Calculated properties

Q: What does DD-PBE0 on HSE06 geometries give for Ca on Al's site next to Ga on Al's site in wurtzite AlN (P63mc) (charge +1, spin 1, about C1 symmetry, nucleus: Al with 4 N at 1.85 to 1.93 Å, 1.93 Å from the atom with the most spin)?
A: The ²⁷Al C_Q is 9.17 MHz and the net spin within the atom's Voronoi cell is -0.001 electrons.

Task: estimate the PBEsol on HSE06 geometries result for interstitial Ni in alpha-Al2O3 (R-3c) (charge +2, spin 1, about S6 symmetry, nucleus: Al with 6 O at 1.81 to 2.08 Å, 2.83 Å from the atom with the most spin, mean of 6 alike) (remark: the sign means little, as η is near 1).
Answer: ²⁷Al C_Q -2.42 MHz